Simulation summary

r2SCAN meta-GGA run on amorphous InGaZnO4, O atom (neighbours Ga at 1.80 Å (which has 4 O), Zn at 1.93 Å (4 O), In at 2.15 Å (4 O); 3.04 Å from the defect) at an O vacancy (charge +1; the missing O was bonded to 2 In, 1 Ga and 1 Zn; nearest metals In at 2.0 Å, Zn at 2.2 Å, Ga at 2.3 Å, In at 2.8 Å and Zn at 3.2 Å) (remark: not checked against measurements; a learned potential made the glass; it may ionize in a larger cell; this form is never the stable one in HSE06) finished: ¹⁷O isotropic hfcc = -72.4 MHz, principal ¹⁷O HFCC (smallest in magnitude) = -62.5 MHz, ¹⁷O hyperfine principal value (intermediate in magnitude) = -62.8 MHz, ¹⁷O hyperfine tensor eigenvalue of greatest magnitude = -91.9 MHz
r2SCAN ΔSCF on r2SCAN+rVV10 geometries run on amorphous SiO2 with a surface OH density of 4.1 nm⁻², C atom (in C7H20NSi, which has no bond to the surface; bonded to 3 H and Si; one of 3 alike) of reacted SiMe3(NEt2) (turned into C7H20NSi (with H from the slab, with no bond to the surface)), at a coverage of 0.69/nm² (remark: its lab check passed, but had no case like this; one small patch, and a learned potential made the glass; the surface is metastable, as it has a lower form; other products may be lower) finished: C 1s BE (vs. E_vac of the adsorbate-free surface, one-point calibration to experiment) = 290.05 eV
harmonic transition-state theory on optB88-vdW//rev-vdW-DF2 run on reaction Ru(EtCp)(dmpd)* + H* → Ru(EtCp)* + Hdmpd* on Ru(0001) precovered with 5.0 H per nm², 1.59 nm² cell, Hdmpd: 2,4-dimethyl-1,3-pentadiene, dmpd: 2,4-dimethylpentadienyl (remark: the same calculation in rev-vdW-DF2 missed its lab check on clean surfaces' barriers; the barrier may be too high, as the path starts above the reactants' lowest state; the search may have missed a lower arrangement of the layer; the barrier may be too low, as DFT didn't follow the whole path; DFT didn't follow the whole path; may be too fast, as any rise to the separated fragments isn't counted) finished: log₁₀(k1/s⁻¹), forward step, per site with θ = 1 for each adsorbed reactant, T = 200 °C = 0.6, log₁₀(k1/s⁻¹), forward step, per site with θ = 1 for each adsorbed reactant, T = 300 °C = 2.8, log₁₀(k1/s⁻¹), forward step, per site with θ = 1 for each adsorbed reactant, T = 400 °C = 4.3